Simulation summary

Zn2As2O7 (space group C2/c); r2SCAN meta-GGA; field gradient Vzz (Zn): 4.99 ×10²¹ V/m²; field gradient's asymmetry (Zn): 0.54; quadrupole coupling size (Zn): 14.7 MHz; highest NQR line (Zn): 4.20 MHz; field gradient Vzz (As): 12.7 ×10²¹ V/m²; field gradient's asymmetry (As): 0.33